DFT results

beta-gallium sesquioxide (space group C2/m, No. 12), under biaxial strain of +3% in the (001) plane, other dimensions fixed | MACE-MPA-0 (machine-learned potential) | energy relative to the unstrained structure: 20.83 meV per atom | ⟨σ<sub>∥</sub>⟩ (tension positive): 9.595 GPa
rhombohedral Cd<sub>2</sub>PCl (space group R3m, No. 160), under biaxial strain of +2.4% in the (0001) plane, other dimensions fixed | PET-OMat-S (machine-learned potential) | energy relative to the unstrained structure: 9.925 meV per atom | ⟨σ<sub>∥</sub>⟩ (tension positive): 2.100 GPa
orthorhombic ordered Ge<sub>0.375</sub>Si<sub>0.625</sub> (space group Cmm2, No. 35), -1.6% strain applied along the [010] axis | r2SCAN meta-GGA | energy relative to the unstrained structure: 2.883 meV per atom | σ<sub>uniaxial</sub> (tensile > 0): -2.705 GPa
orthorhombic InGa<sub>3</sub>As<sub>2</sub>Sb<sub>2</sub> (space group Cmm2, No. 35), -1% (001) biaxial strain | SevenNet-0 (machine-learned potential) | energy relative to the unstrained structure: 1.048 meV per atom | ⟨σ<sub>∥</sub>⟩ (tension positive): -0.595 GPa
monoclinic Co<sub>4</sub>HfZrSi<sub>4</sub> (space group C2/m, No. 12), shear strain of +1.8% between the [001] and [010] directions | SevenNet-0 (machine-learned potential) | energy relative to the unstrained structure: 0.903 meV per atom | shear stress: 1.195 GPa
monoclinic ordered NiGe<sub>0.125</sub>Si<sub>0.875</sub> (space group Pm, No. 6), -2% (100) biaxial strain | MACE-MPA-0 (machine-learned potential) | energy relative to the unstrained structure: 7.949 meV per atom | ⟨σ<sub>∥</sub>⟩ (tension positive): -5.327 GPa
rhombohedral scandium orthoaluminate (space group R32, No. 155), under biaxial strain of +2% in the (0001) plane, other dimensions fixed | rigid-ion Morse (force field) | energy relative to the unstrained structure: 13.65 meV per atom | ⟨σ<sub>∥</sub>⟩ (tension positive): 10.33 GPa
K2Ag2SeTe (space group P4mm), +1% biaxial strain in the (001) plane | DFT (PBEsol) | energy relative to the unstrained structure: 0.480 meV per atom | ⟨σ<sub>∥</sub>⟩ (tension positive): 0.429 GPa